DFT results

Q: What does DFT-HSE06 give for KAl2(PO4)2(OH)·4H2O(010) [Pba2, #32] (O termination above H, O (out of OH), H (out of OH) and O, from the bulk band edges)?
A: The E_vac − E_CBM is 1.26 eV.

Task: estimate the DFT-HSE06 result for BaSn2S5(010) [Pccn, #56] (BaS termination above S, from the bulk band edges).
Answer: E_vac − E_CBM 2.73 eV

Task: estimate the r2SCAN+U result for cubic perovskite KMnF3(210) [Pm-3m, #221] (KF termination above MnF2, from the bulk band edges).
Answer: E_vac − E_CBM 0.47 eV

Q: What does r2SCAN+rVV10 give for the (100) surface of Sr4SnSe5 [I4] (ending in half a plane of SnSe over SrSe, from the bulk band edges)?
A: The E_vac − E_CBM is 2.29 eV.

Task: estimate the DFT-r2SCAN result for ordered GaSb0.5P0.5(101) [I-42d, #122] (a half layer of Ga termination above Sb, from the bulk band edges).
Answer: E_vac − E_CBM 3.61 eV

Task: estimate the r2SCAN+rVV10 result for Cs3SbS4·H2O(010) [P2_1/c, #14] (a half layer of S termination above Cs, Cs, H, Cs, HO, 3 S, Sb, Sb, 3 S, HO, Cs, H, Cs, Cs and 2 S, from the bulk band edges).
Answer: E_vac − E_CBM 2.55 eV

Task: estimate the DFT-r2SCAN result for weberite-type Y3TaO7(011) [C222_1, #20] (2 O termination above O, from the bulk band edges).
Answer: E_vac − E_CBM 2.45 eV

Q: What does DFT-HSE06 give for ordered AgAlTe1.5Se0.5(110) [C2, #5] (Ag termination above Te, from the bulk band edges)?
A: The E_vac − E_CBM is 3.54 eV.

Q: What does DFT-r2SCAN give for the (110) surface of ZnSe2O5 [C2/c] (ending in Se over O, from the bulk band edges)?
A: The E_vac − E_CBM is 2.94 eV.

Task: estimate the DFT-r2SCAN result for the (13-3) surface of Li2SnS3 [C2/c] (ending in Li2SnS3 over Li2SnS3, from the bulk band edges).
Answer: E_vac − E_CBM 4.27 eV

Q: What does DFT-HSE06 give for BaW2O6(021) [C2/m, #12] (2 O termination above W, from the bulk band edges)?
A: The E_vac − E_CBM is 2.85 eV.

Task: estimate the DFT-HSE06 result for Ti2Pt2AlSb(101) [I-42d, #122] (a half layer of Pt termination above TiSb, from the bulk band edges).
Answer: E_vac − E_CBM 3.28 eV

Task: estimate the r2SCAN+rVV10 result for Na6MnTe4(10-10) [P6_3mc, #186] (Na termination above 2 Na, from the bulk band edges).
Answer: E_vac − E_CBM 1.52 eV

Q: What does DFT-HSE06 give for ordered Mg0.5Zn0.5SnAs2(101) [I-4, #82] (a half layer of As termination above Zn, As and Sn, from the bulk band edges)?
A: The E_vac − E_CBM is 4.04 eV.

Task: estimate the DFT-HSE06 result for the (101) surface of BaCrF4 [I4/mcm] (ending in F over Ba, from the bulk band edges).
Answer: E_vac − E_CBM 0.07 eV

Task: estimate the r2SCAN+U result for ZrVO4(11-1) [P2/c, #13] (O termination above 2 O, from the bulk band edges).
Answer: E_vac − E_CBM 4.67 eV

Task: estimate the DFT-r2SCAN result for In2MoO6(110) [P4_2/mnm, #136] (O termination above 2 O, from the bulk band edges).
Answer: E_vac − E_CBM 6.19 eV

Task: estimate the r2SCAN+rVV10 result for ordered Cs0.4Li0.6I(31-1) [C2/m, #12] (Li termination above Cs, from the bulk band edges).
Answer: E_vac − E_CBM 1.08 eV

Task: estimate the DFT-HSE06 result for the (110) surface of AgCuInGaTe4 [I-4] (ending in CuInTe2 over Te, from the bulk band edges).
Answer: E_vac − E_CBM 4.18 eV

Q: What does DFT-HSE06 give for AsPO5(011) [P2_12_12_1, #19] (O termination above O, P and 2 O, from the bulk band edges)?
A: The E_vac − E_CBM is 5.23 eV.

Q: What does DFT-r2SCAN give for the (010) surface of La3AlO6 [Cmc21] (ending in 2 O over O, from the bulk band edges)?
A: The E_vac − E_CBM is 0.98 eV.

Task: estimate the r2SCAN+rVV10 result for the (11-20) surface of AgC2N3 [P3121] (ending in AgC2N4 (out of Ag3C2N4) over 2 C, 2 N, Ag3C2N4 and 2 C, from the bulk band edges).
Answer: E_vac − E_CBM 3.28 eV

Q: What does DFT-r2SCAN give for Ag3SbF12(001) [P-1, #2] (a half layer of F termination above F and F, from the bulk band edges)?
A: The E_vac − E_CBM is 7.71 eV.

Task: estimate the r2SCAN+rVV10 result for the (100) surface of Pb3P2S8 [P213] (ending in S (out of 3 S) over S, Pb, 2 S (out of 3 S) and P, from the bulk band edges).
Answer: E_vac − E_CBM 3.67 eV

Task: estimate the DFT-HSE06 result for the (010) surface of VO(S2O7)(SO4) [P-1] (ending in O over O and O, from the bulk band edges).
Answer: E_vac − E_CBM 8.26 eV

Task: estimate the DFT-HSE06 result for CsCl-type BaTe(100) (a half layer of Te termination above Ba, from the bulk band edges).
Answer: E_vac − E_CBM 4.50 eV
Experiment gives BaTe (cubic, Fm-3m) an electron affinity of 1.43 eV (298 K).

Task: estimate the DFT-HSE06 result for cubic PbTiO3(210) (a half layer of PbO termination above TiO2, from the bulk band edges).
Answer: E_vac − E_CBM 3.12 eV

Task: estimate the DFT-HSE06 result for the (100) surface of Ba3SnP3 [P21/c] (ending in half a plane of Ba over P, from the bulk band edges).
Answer: E_vac − E_CBM 0.86 eV

Task: estimate the DFT-HSE06 result for LuYO3(11-1) [C2, #5] (O termination above YO, O and 2 Y, from the bulk band edges).
Answer: E_vac − E_CBM 0.32 eV

Task: estimate the DFT-HSE06 result for Cu2CdSiSeS3(111) [Cm, #8] (Cu termination above S, from the bulk band edges).
Answer: E_vac − E_CBM 3.89 eV

Task: estimate the DFT-HSE06 result for AgZnGaTe3(010) [Cm, #8] (AgZnGaTe3 termination above AgZnGaTe3, from the bulk band edges).
Answer: E_vac − E_CBM 4.13 eV

Q: What does DFT-r2SCAN give for the (110) surface of LaYV2O8 [I-4m2] (ending in 2 O over LaV, from the bulk band edges)?
A: The E_vac − E_CBM is 4.11 eV.